Relaxed structures from a DFT study of the reaction CCHC* → CHC* + C* on Rh(211) precovered with 19.7 O per nm²

They can include metastable forms and reference structures, such as a clean host or a free molecule. Learned potentials proposed many of the starting structures, and made any amorphous part.

A slab (O21Rh72), relaxed in rev-vdW-DF2 with the first 36 atoms held:
93
Lattice="10.4379 0 0 -2.0876 10.227 0 0 0 25" pbc="T T F"
Rh 9.394 0.852 6
Rh 7.307 2.557 6
Rh 5.219 4.261 6
Rh 3.131 5.966 6
Rh 1.044 7.67 6
Rh -1.044 9.375 6
Rh 3.479 0 6.778
Rh 1.392 1.704 6.778
Rh -0.696 3.409 6.778
Rh 7.654 5.114 6.778
Rh 5.567 6.818 6.778
Rh 3.479 8.523 6.778
Rh 5.915 0.852 7.556
Rh 3.827 2.557 7.556
Rh 1.74 4.261 7.556
Rh -0.348 5.966 7.556
Rh 8.002 7.67 7.556
Rh 5.915 9.375 7.556
Rh 0 0 8.334
Rh 8.35 1.704 8.334
Rh 6.263 3.409 8.334
Rh 4.175 5.114 8.334
Rh 2.088 6.818 8.334
Rh 0 8.523 8.334
Rh 2.436 0.852 9.112
Rh 0.348 2.557 9.112
Rh 8.698 4.261 9.112
Rh 6.611 5.966 9.112
Rh 4.523 7.67 9.112
Rh 2.436 9.375 9.112
Rh 6.959 0 9.89
Rh 4.871 1.704 9.89
Rh 2.783 3.409 9.89
Rh 0.696 5.114 9.89
Rh -1.392 6.818 9.89
Rh 6.959 8.523 9.89
Rh 9.396 0.855 10.641
Rh 7.309 2.565 10.635
Rh 5.227 4.269 10.643
Rh -1.037 9.385 10.64
Rh 3.137 5.971 10.651
Rh 1.049 7.679 10.653
Rh 3.491 0.002 11.434
Rh 1.413 1.707 11.435
Rh -0.689 3.421 11.413
Rh 7.652 5.134 11.441
Rh 5.567 6.83 11.431
Rh 3.484 8.529 11.443
Rh 8.024 7.702 12.145
Rh 5.932 0.869 12.159
Rh 3.846 2.583 12.153
Rh 1.776 4.301 12.157
Rh -0.315 6.005 12.155
Rh 5.932 9.394 12.179
Rh 0.001 -0.001 12.955
Rh 8.338 1.698 12.951
Rh 6.257 3.399 12.958
Rh 4.191 5.114 12.999
Rh 2.101 6.839 12.995
Rh -0.006 8.54 13.008
Rh 0.272 2.488 13.999
Rh 8.626 4.153 14.032
O 5.668 0.631 14.112
O 3.537 2.339 14.109
O 1.479 4.021 14.109
O -0.56 5.644 14.103
O 7.862 7.321 14.081
Rh 2.276 0.782 14.211
Rh 6.566 5.793 14.188
O 5.8 9.127 14.179
Rh 4.474 7.557 14.25
Rh 2.316 9.265 14.259
O 9.515 1.018 14.409
O 7.415 2.676 14.436
O 3.229 6.076 14.435
O 1.108 7.758 14.447
O 5.319 4.315 14.458
O -1.022 9.488 14.471
Rh 7.008 0.122 15.619
O 3.596 0.273 15.6
O 5.825 6.982 15.592
O 3.714 8.798 15.604
Rh 4.839 1.803 15.672
Rh 2.392 3.089 15.669
Rh 0.25 4.58 15.724
Rh 8.797 6.379 15.687
Rh 7.147 8.455 15.661
O 6.349 9.777 16.715
O 6.171 1.262 16.88
O 3.768 2.772 16.897
O 8.226 7.62 16.977
O 1.286 3.758 17.053
O -0.772 5.404 17.059
